DFT results

## otherwise clean Si(001)-2×1 at ε∥ = +3.0%, reaction SiH2Cl* → SiH2* + Cl* (decomposition of an adsorbed fragment; the group's Cl moves to a surface Si atom that is three or more bonds from its site, and its Si atom bonds to a surface Si atom that is two bonds from its site) at the two atoms of one dimer (Si-SiH2Cl and Si-Cl), in-plane supercell area 2.51 nm²
transition-state theory on HSE06-D3(BJ)//r²SCAN+rVV10 results
remark: r2SCAN+rVV10 missed its lab check on barriers; a bare dimer is flat rather than buckled in some state; on this stretched face a flat dimer may be lower; the path was followed in a higher electronic state
log10 of the rate constant of crossing the barrier in s⁻¹ (from an intermediate, 400 °C): 5.6
log10 of the rate constant of crossing the barrier in s⁻¹ (from an intermediate, 600 °C): 7.1
log10 of the rate constant of crossing the barrier in s⁻¹ (from an intermediate, 800 °C): 8.0
log10 of the rate constant of crossing the barrier in s⁻¹ (from an intermediate, 1000 °C): 8.6

## hydroxylated α-cristobalite SiO2(101) with 4.9 single silanols per nm², etch step (*CH2)(*O)2SiF + HF(g) + H2O(g) → (*O)2SiF2 + *CH3 + H2O(g) (HF breaking the Si-C back bond, with H2O as the proton's relay; CH2 in place of one of the site's O neighbours), 1.63 nm² slab cell
transition-state theory on ωB97M-V//r²SCAN+rVV10 with a CCSD(T) cluster correction results
remark: r2SCAN+rVV10 missed its lab check on barriers
log10 of the rate constant of crossing the barrier in s⁻¹ (from the adsorbed state, 25 °C): -28.6
log10 of the rate constant of crossing the barrier in s⁻¹ (from the adsorbed state, 250 °C): -11.4
log10 of the rate constant of crossing the barrier in s⁻¹ (from the adsorbed state, 600 °C): -2.2

## H-passivated Si(001)-(2×1), reaction GaCl3(g) + H* → GaCl2* + HCl(g) (exchange with a surface group; the two bonds swap partners) at a surface Ge atom next to Si, in-plane supercell area 2.36 nm²
transition-state theory on r²SCAN+rVV10 results
remark: not checked against measurements
log10 of the rate constant of crossing the barrier in s⁻¹ (from the adsorbed state, 800 °C): 8.3
log10 of the rate constant of crossing the barrier in s⁻¹ (from the adsorbed state, 1000 °C): 9.1